Within LDA, Janus monolayer PbGeS₂ of SnS type with Ge–S in the top sublayer and Pb–S in the bottom sublayer (fixed-lattice uniform reversal) (remark: not checked against measurements) is found to have a switching barrier of 69.80 meV per 4-atom cell.
monolayer SiSe (SnS type) (fixed-lattice uniform reversal) was studied in LDA (remark: not checked against measurements; the gap closes away from the polar form, so it's sensitive to the k-mesh), where its switching barrier equals 43.84 meV per 4-atom cell.
Within GGA-PBEsol, monolayer PbSnSeTe in the SnS structure (Sn, Se above, Pb, Te below) (fixed-lattice uniform reversal) (remark: not checked against measurements) is found to have a switching barrier of 21.59 meV per 4-atom cell.
Within GGA-PBEsol, an SnS-type monolayer of SiGeSeTe (Si and Te above, Ge and Se below) (uniform polarization reversal at fixed lattice) (remark: not checked against measurements) is found to have a switching barrier of 20.15 meV per 4-atom cell.